First-principles data

| crystal | case | functional | remark | thermodynamic threshold (T = 0 K) [eV] |
|---|---|---|---|---|
| gas-phase ion-pair formation e⁻ + MgCpPh → MgPh⁺ + Cp⁻ + e⁻ | - | r2SCAN-D4//ωB97X-D3(BJ) | not checked against measurements | 8.44 |
| the gas-phase dissociative electron attachment e⁻ + Hf(vinyl)(NMe2)3 → Hf(vinyl)(NMe2)2⁻ + NMe2 | - | ωB97M-V//ωB97X-D3(BJ) | not checked against measurements | 4.12 |
| gas-phase dissociative ionization e⁻ + Pt(CO)3(py) → Pt(CO)3⁺ + pyridine + 2 e⁻ | py: pyridine | PBE0-D3(BJ)//ωB97X-D3(BJ) | not checked against measurements | 8.92 |
| gas-phase dissociative ionization e⁻ + Ge(dmae)2 → Ge(dmae) + dmae⁺ (rearranged) + 2 e⁻ | dmae: 2-dimethylaminoethoxo | ωB97M-V//ωB97X-D3(BJ) | not checked against measurements | 8.83 |
| gas-phase ion-pair formation e⁻ + CoCp(py) → CoCp⁻ + pyridine⁺ + e⁻ | py: pyridine | PBE0-D3(BJ)//ωB97X-D3(BJ) | not checked against measurements; a structure keeps a stray imaginary mode | 9.64 |
| gas-phase dissociative ionization e⁻ + AlMe2(acac) → AlMe2⁺ + acac + 2 e⁻ | acac: acetylacetonato | CCSD(T)//ωB97X-D3(BJ) | not checked against measurements | 12.12 |
| the gas-phase dissociative electron attachment e⁻ + Mg(SiMe3)Cl → Mg(SiMe3)⁻ + Cl | - | r2SCAN-D4//ωB97X-D3(BJ) | not checked against measurements | 4.03 |
| the gas-phase dissociative electron attachment e⁻ + Y(iPr)Cl2 → Y(iPr)Cl + Cl⁻ | - | CCSD(T)//ωB97X-D3(BJ) | not checked against measurements | 1.86 |
| gas-phase dissociative electron attachment e⁻ + Cu(nacnac)(N2) → Cu(N2)⁻ + nacnac | nacnac: N,N'-dimethyl-2,4-pentanediiminato | ωB97M-V//ωB97X-D3(BJ) | not checked against measurements | 2.83 |
| electron-attachment-induced dissociation of gaseous WOCl4(py) into WCl4(py) and a free O⁻ ion | py: pyridine | B2GP-PLYP-D3(BJ)//ωB97X-D3(BJ) | not checked against measurements | 4.77 |
| gas-phase ion-pair formation e⁻ + NbHEt4 → NbEt4⁺ (rearranged) + H⁻ + e⁻ | - | B2GP-PLYP-D3(BJ)//ωB97X-D3(BJ) | not checked against measurements | 7.46 |
| SnCl4⁻ + PH3⁺ ion-pair channel of gas-phase SnCl4(PH3) under electron impact | - | CCSD(T)//ωB97X-D3(BJ) | not checked against measurements | 7.51 |
| gas-phase dissociative electron attachment e⁻ + InCl(NEt2) → In(NEt2) + Cl⁻ | - | CCSD(T)//ωB97X-D3(BJ) | not checked against measurements | -1.21 |
| the gas-phase dissociative electron attachment e⁻ + HfCl4(NCMe) → HfCl3(NCMe) + Cl⁻ | NCMe: acetonitrile | ωB97M-V//ωB97X-D3(BJ) | not checked against measurements | 1.01 |
| gas-phase dissociative electron attachment e⁻ + GaCl3(NCMe) → GaCl2(NCMe)⁻ (as loosely held pieces) + Cl | NCMe: acetonitrile | CCSD(T)//ωB97X-D3(BJ) | not checked against measurements | 1.45 |
| gas-phase ion-pair formation e⁻ + Ge(NH2)(dmamp) → Ge(dmamp)⁺ + NH2⁻ + e⁻ | dmamp: 1-dimethylamino-2-methyl-2-propoxo | r2SCAN-D4//ωB97X-D3(BJ) | not checked against measurements | 8.03 |
| gas-phase dissociative electron attachment e⁻ + Co(CO)2(NO)(NMe3) → Co(CO)2(NO)⁻ + NMe3 | - | ωB97M-V//ωB97X-D3(BJ) | not checked against measurements; spin-contaminated | -0.46 |
| gas-phase dissociative ionization e⁻ + GaMe2(NC4H8) → GaMe2 + NC4H8⁺ (rearranged) + 2 e⁻ | ligand: pyrrolidino | CCSD(T)//ωB97X-D3(BJ) | not checked against measurements | 8.76 |
| gas-phase dissociative electron attachment e⁻ + SbH2(OSiMe3) → SbH2 + OSiMe3⁻ | - | r2SCAN-D4//ωB97X-D3(BJ) | not checked against measurements | 0.43 |
| the gas-phase dissociative electron attachment e⁻ + RhCp(PH3) → RhCp⁻ + PH3 | - | CCSD(T)//ωB97X-D3(BJ) | not checked against measurements; a ground state's spin is unsure | 0.88 |
| gas-phase ion-pair formation e⁻ + Ti(GeH3)(NMe2)3 → Ti(GeH3)(NMe2)2⁻ + NMe2⁺ (rearranged) + e⁻ | - | r2SCAN-D4//ωB97X-D3(BJ) | not checked against measurements | 8.71 |
| e + Mn(OH)(CO)3 → OH + Mn(CO)3+ + 2e (dissociative ionization, gas phase) | - | CCSD(T)//ωB97X-D3(BJ) | not checked against measurements; some of this molecule's thresholds have a large triples correction | 11.31 |
| gas-phase dissociative ionization e⁻ + AsMe2(OiPr) → AsMe2⁺ + OiPr + 2 e⁻ | - | PBE0-D3(BJ)//ωB97X-D3(BJ) | not checked against measurements | 10.83 |
| the gas-phase ion-pair formation e⁻ + HfCl2(NMe2) → HfCl2⁻ + NMe2⁺ (rearranged) + e⁻ | - | CCSD(T)//ωB97X-D3(BJ) | not checked against measurements | 8.49 |